Calculated properties

We ran DFT-r2SCAN on Sc4GeSe3 in P2/c and found that its net magnetic moment is 0.00 μB/atom.
We ran HSE06, as a correction to r²SCAN+rVV10 on the Ge3As2Se6 (0001) surface in R-3m, #166 and found that its ionisation energy by HSE06 is 4.67 eV and its electron affinity by HSE06 at the most stable face is 4.18 eV.
We ran DFT-r2SCAN on the neutral point defect Va_{N} in Ga3ZnON3 in P1, #1 (remark: unsure) and found that its change of the net moment by a vacancy is 0.00 μB.
We ran HSE06+D3 on ordered AlSb0.75As0.25 in P-43m, #215 and found that its net magnetic moment is 0.00 μB/atom.
We ran DFT-HSE06 on AgCuHgSnTe4 in I-4 and found that its calculated least direct gap is 0.32 eV, its density is 6.47 g/cm³ and its energy above competing phases is 0 meV/atom.
We ran r²SCAN+rVV10 on the AgTlTe (011) surface in Pnma, #62 (remark: perhaps lowered by a distortion) and found that its surface energy is 0.45 J/m2.
When Ag3PSe4 in Pmn21, #31 is calculated with DFT-HSE06, the calculated band gap is 1.31 eV.
When PtLaSr in Pmmn, #59 is calculated with r²SCAN+rVV10, the density is 6.38 g/cm³, the cohesive energy is 4.89 eV/atom and the states at Fermi level is 0.75 per eV per atom.